Calculated properties

* tetragonal MnFe2CoNi8 (space group P4mm): r2SCAN magnetic moment 1.41 μB per atom